{"formula": "manganese nitride MnN", "sg": "P6_3/mmc", "xc": "r2SCAN+rVV10", "net magnetic moment μ [Bohr magnetons per atom]": 0.0}
{"formula": "MoP2S2", "sg": "P3m1", "xc": "HSE06+D3", "remark": "relaxed again to a c axis 6% shorter than its try's", "Heyd–Scuseria–Ernzerhof (HSE06) bulk modulus B [GPa]": 56, "shear modulus (HSE06) [GPa]": 41, "HSE06 Young's modulus [GPa]": 100}
{"formula": "Ta3N2", "sg": "P31m", "xc": "r²SCAN", "ΔH_f [eV per atom]": -1.1}
{"formula": "strontium gallium telluride Sr2Ga2Te5", "sg": "Pbca", "xc": "r²SCAN", "ρ [g/cc]": 4.92, "energy relative to competing phases [meV per atom]": 111, "cohesive energy of the solid [eV per atom]": 3.33}
{"formula": "barium nitride BaN4", "sg": "Fmmm", "xc": "r²SCAN", "ρ [g/cc]": 3.55, "cohesive energy of the solid [eV per atom]": 4.63, "density of states at the Fermi energy [per eV per atom]": 0.359}
{"formula": "Cu9Ta10F60", "sg": "I4/m", "xc": "r2SCAN+U", "remark": "the magnetic order is undecided", "net magnetic moment μ [Bohr magnetons per atom]": 0.0}
{"formula": "Heusler Ni2TaGa", "xc": "r²SCAN", "ΔH_f [eV per atom]": -0.4}
{"formula": "spinel Ni2GeO4", "xc": "r²SCAN", "net magnetic moment μ [Bohr magnetons per atom]": 0.0}
{"formula": "zinc indium aluminum nitride Zn3InAlN4", "sg": "I-4m2", "xc": "r²SCAN", "ρ [g/cc]": 5.22, "energy relative to competing phases [meV per atom]": 177, "cohesive energy of the solid [eV per atom]": 3.51}
{"formula": "vanadium manganese carbide V3Mn3C", "sg": "Fd-3m", "xc": "r²SCAN", "ρ [g/cc]": 6.58, "energy relative to competing phases [meV per atom]": 133, "cohesive energy of the solid [eV per atom]": 4.67, "density of states at the Fermi energy [per eV per atom]": 0.51}
{"formula": "Ti2ON2", "sg": "C2/m", "case": "(001) surface plane", "xc": "r²SCAN", "ionisation energy [eV]": 6.0}
{"formula": "Mo-Cu compound MoCu6", "sg": "R-3", "xc": "r²SCAN", "ρ [g/cc]": 9.32, "energy relative to competing phases [meV per atom]": 211, "cohesive energy of the solid [eV per atom]": 3.93, "density of states at the Fermi energy [per eV per atom]": 0.40}
{"formula": "Sn2SiO6", "sg": "Pnnm", "xc": "r2SCAN+rVV10", "volume [Å³/atom]": 11}
{"formula": "Ag2HfGeO5", "sg": "Pna21", "xc": "r²SCAN", "theoretical band gap [eV]": 1.5}
{"formula": "hafnium silicide Hf2Si", "sg": "Fddd", "case": "(001) surface plane", "xc": "r²SCAN", "specific surface energy [J m-2]": 2.6}
{"formula": "ScGaTe2Se", "sg": "P6_3/mmc", "xc": "r2SCAN+rVV10", "ρ [g/cc]": 5.19, "energy relative to competing phases [meV per atom]": 265, "cohesive energy of the solid [eV per atom]": 3.82, "density of states at the Fermi energy [per eV per atom]": 0.03}
{"formula": "As4Te4", "sg": "P2_1/c", "xc": "r²SCAN", "ΔH_f [eV per atom]": 0.0}
{"formula": "cadmium zinc iron sulfide Cd2Zn5Fe2S10", "sg": "P2_1", "case": "transition: Curie", "xc": "r2SCAN+rVV10 fit to orders", "MFA Curie temperature from a fit to different magnetic orderings [K]": 1599, "Curie-Weiss temperature from energy mapping [K]": -2389}
{"formula": "barium ruthenium oxide BaRu6O12", "sg": "I4/m", "xc": "r²SCAN", "ΔH_f [eV per atom]": -1.4}
{"formula": "defect chalcopyrite ZnGa2Se4", "xc": "an optimally tuned hybrid (PBE-based)", "tuned short-range exact-exchange admixture [%]": 31.5, "Wannier spread Ω of the orbital used for tuning [Å²]": 2.46}
{"formula": "tungsten boride W6B", "sg": "Amm2", "xc": "r²SCAN", "theoretical band gap [eV]": 0.0}
{"formula": "copper phosphide Cu3P", "sg": "I-4", "xc": "r2SCAN+rVV10", "ρ [g/cc]": 7.46, "cohesive energy of the solid [eV per atom]": 4.03, "density of states at the Fermi energy [per eV per atom]": 0.27, "measured": "Cu3P (Cu3As type): density 7.15 g/cm³ (298 K)"}
{"formula": "mercury molybdenum sulfide HgMoS2", "sg": "R3m", "xc": "r2SCAN+rVV10", "bulk modulus [GPa]": 50}
{"formula": "niobium boride Nb3B", "sg": "P4_2/n", "xc": "the learned potential PET-MAD, at its own relaxed structure and not DFT's", "MLIP-relaxed volume [Å³/atom]": 15.01, "MLIP formation energy (MLIP-relaxed structures) [eV per atom]": -0.325, "MLIP energy above competing phases (MLIP-relaxed structures) [meV per atom]": 132}
{"formula": "calcium magnesium oxide CaMgO2", "sg": "Pmmn", "xc": "r²SCAN", "theoretical minimum vertical gap between the valence and conduction bands [eV]": 3.60}
{"formula": "gold molybdenum nitride AuMoN", "sg": "P-3", "xc": "r²SCAN", "ΔH_f [eV per atom]": -0.3}
{"formula": "GeTcO4", "sg": "P2_1/c", "case": "(111) surface plane", "xc": "r²SCAN", "ionisation energy [eV]": 6.2}
{"formula": "silver copper sulfide AgCu3S8", "sg": "R-3", "case": "(21-31) surface plane", "xc": "r2SCAN+rVV10", "specific surface energy [J m-2]": 0.6}
{"formula": "strontium vanadium oxide Sr3VO5", "sg": "Pnma", "xc": "r2SCAN+U", "net magnetic moment μ [Bohr magnetons per atom]": 0.0}
{"formula": "rhodium vanadium oxide RhVO4", "sg": "P2/c", "xc": "r²SCAN", "ρ [g/cc]": 6.11, "energy relative to competing phases [meV per atom]": 38, "cohesive energy of the solid [eV per atom]": 5.40}
{"formula": "lithium silver aluminum telluride LiAgAl2Te4", "sg": "Pc", "xc": "HSE", "theoretical band gap [eV]": 2.8}
{"formula": "2H-WS2", "sg": "P6_3/mmc", "xc": "HSE", "theoretical band gap [eV]": 1.6, "measured": "band gap 1.4 eV (2H, bulk, indirect)"}